| compound | system | method | ionisation energy [eV] |
|---|---|---|---|
| Sb4Se3Te3 | nanosheet, +0.75% uniaxial strain along the shortest lattice vector | PBEsol | 5.26 |
| ZrSe2 | nanosheet, uniaxially strained in-plane by +6%, normal to a shortest lattice vector | HSE06@PBE | 5.95 |